Computed values

crystal; space group; system; method; remark; result
Sc2GaAlN4; P3m1; -; GGA-PBEsol; -; computed smallest direct gap 2.643 eV
ordered InSb0.1P0.3As0.6; P1; -; SevenNet-l3i5 (machine-learned potential); -; volume 29 Å³ per atom
PbHgTe2; R-3m; -; GGA-PBE; -; lowest optical phonon at the zone centre (negative if imaginary) 35.06 cm⁻¹
ordered Sn0.25Ge0.75Se; Pm; +0.75% (001) biaxial strain; rev-vdW-DF2; doubtful; mean electron effective mass 0.22 electron masses